Calculated properties

Task: estimate the r2SCAN result for a (100)-oriented surface of ScRuNiSi2 in I-4m2 (thickness t = 5.8 Å).
Answer: density of states within about 0.2 eV of the Fermi energy 0.572 states/eV per atom

Q: What does r2SCAN+SOC give for a (100)-oriented surface of SrMgAg in P4/nmm (thickness t = 4.5 Å)?
A: The density of states within about 0.2 eV of the Fermi energy is 0.585 states/eV per atom.

Task: estimate the r2SCAN+SOC result for a (010)-oriented surface of Ta5Mo3 in C2/m (thickness t = 8.0 Å).
Answer: density of states within about 0.2 eV of the Fermi energy 0.913 states/eV per atom

Task: estimate the r2SCAN result for PtNi3 in R-3m.
Answer: density of states within about 0.2 eV of the Fermi energy 0.916 states/eV per atom, mean Fermi velocity ⟨vF⟩ 3.728 10⁵ m/s, spin polarization around the Fermi energy -65.98 % and maximum site-projected spin moment 0.896 μB

Task: estimate the r2SCAN result for La2NiAgZn in P21/m.
Answer: density of states within about 0.2 eV of the Fermi energy 0.765 states/eV per atom

Q: What does SOGGA give for a (10-10)-oriented surface of Nb2FeGa3 in P63/mmc (thickness t = 4.4 Å)?
A: The density of states within about 0.2 eV of the Fermi energy is 0.726 states/eV per atom, the spin polarization around the Fermi energy is 12.70 % and the maximum site-projected spin moment is 1.526 μB.

Task: estimate the vdW-DF result for IrNi in R-3m.
Answer: density of states within about 0.2 eV of the Fermi energy 1.524 states/eV per atom and mean Fermi velocity ⟨vF⟩ 3.523 10⁵ m/s

Task: estimate the r2SCAN result for a (311)-oriented surface of L12 ScRh3 (thickness t = 7.0 Å).
Answer: density of states within about 0.2 eV of the Fermi energy 0.992 states/eV per atom

Task: estimate the PBEsol result for a (11-20)-oriented surface of Fe2Co3Pd3 in P3m1 (thickness t = 4.0 Å).
Answer: density of states within about 0.2 eV of the Fermi energy 1.211 states/eV per atom, spin polarization around the Fermi energy -70.72 % and maximum site-projected spin moment 2.984 μB

Task: estimate the HSEsol result for a (100)-oriented surface of ScCoNiGe2 in I-4m2 (thickness t = 3.8 Å).
Answer: density of states within about 0.2 eV of the Fermi energy 0.220 states/eV per atom and spin polarization around the Fermi energy 67.71 %

Task: estimate the LDA result for a slab cut parallel to the (110) plane of OsAl (approx. thickness 11 Å, Ir instead of the outermost Os).
Answer: density of states within about 0.2 eV of the Fermi energy 0.667 states/eV per atom

Q: What does PBEsol give for a (010)-oriented surface of CaY2Te3 in Immm (thickness t = 12.2 Å)?
A: The density of states within about 0.2 eV of the Fermi energy is 0.520 states/eV per atom.

Task: estimate the PBEsol result for a (10-10)-oriented surface of ScNi2Sb in P63/mmc (thickness t = 7.2 Å).
Answer: density of states within about 0.2 eV of the Fermi energy 0.683 states/eV per atom

Q: What does MS-PBEl give for a (11-20)-oriented surface of Au2Sb in P63/mmc (thickness t = 4.2 Å) (remark: doubtful)?
A: The density of states within about 0.2 eV of the Fermi energy is 0.566 states/eV per atom.

Task: estimate the HSE06 result for the (0001) surface of Mn in R-3m (9.9 Å film).
Answer: density of states within about 0.2 eV of the Fermi energy 0.843 states/eV per atom

Task: estimate the SG4 result for a 2D sheet of ordered MoSe0.5Te1.5 in Pm (3 layers thick).
Answer: density of states within about 0.2 eV of the Fermi energy 0.299 states/eV per atom